Calculated properties

A Si interstitial in zirconia (ZrO2) (Pca21) (Δμi = 0 for all elements, relative to the elemental phases) was studied in rev-vdW-DF2 with HSE06 band edges (remark: a lower state may be missing; an unsure finite-size correction; not checked against measurements), where its formation energy (EF = Eg/2) equals 1.27 eV and its favored charge state for the Fermi level at the gap center equals 4 e.